Formula	Symmetry	Case	Method	Remark	Theoretical energy gap [eV]
C1 Ge4 Sn3	P3m1	+1% uniaxial strain along [0001]	HSE03	-	0.00
Al1 B4 N3 P2	R3m	-2% biaxial strain in the (0001) plane	vdW-DF-cx	doubtful: the gap is so narrow that the bands may be crossed or inverted	0.02
C1 Si1 Zr2	Pmc21	-	DFT-HSE06	-	0.00
ordered Mg0.5Zn0.5Se	I-42d	-	WC	-	1.82
Br6 Cd1 Rb2 Sn1	R3	-	GW (G0W0@r2SCAN)	-	2.95
Zr2ZnAl	I4/mmm	-	SCAN	-	0.00
Cu2 Ge1 Se2 Te2 Zn1	Fmm2	on the lattice of Cu2CdGeSe2Te2	HISS	doubtful	0.46
YTeF	P4/nmm	-	DFT-HSE06	-	0.73